First-principles data

optB88-vdW//rev-vdW-DF2 predicts that the reaction Ru(chd)(CO)3* → Ru(cyclo[CH2CHCHCHCHCH])(CO)3* + H* on Ru(0001) precovered with 10.1 H per nm² (1.59 nm² cell, chd: 1,3-cyclohexadiene) (remark: the same calculation in rev-vdW-DF2 missed its lab check on clean surfaces' barriers; the search may have missed a lower arrangement of the layer) has an Ea from the adsorbed reactant of 0.91 eV, an Ea,app (from the gas-phase reactant) of -1.94 eV and a ΔEa,app (covered − clean), with gas-phase reference states of 0.91 eV.